With DFT-HSE06, we obtain for a Cd dopant on an Y site (CdY) in Y3Al5O12 garnet (remark: this charge state isn't settled) a distance from the Cd atom to its nearest neighbour, O (charge +2) of 2.25 Å and a displacement of the Cd atom from the lattice site (charge +2) of 0.32 Å.